{"compound": "rutile-type SiO2", "method": "PBEsol", "formation energy per atom [eV per atom]": -2.8, "experimental value": "formation enthalpy -874.4 kJ/mol (stishovite, 298 K)"}
{"compound": "SnGe3Te4", "space_group": "Cm", "system": "-1.5% biaxial strain in the (001) plane", "method": "r²SCAN", "hole effective mass (harmonic mean over directions) [m_e]": 0.166}
{"compound": "monoclinic Ba2LaSbO6", "space_group": "C2/m, monoclinic", "method": "PBE", "cell volume per atom [Å^3/atom]": 17}
{"compound": "NbAl", "space_group": "Cmmm", "method": "PET-OMAD-S (machine-learned potential)", "formation energy per atom [eV per atom]": -0.3}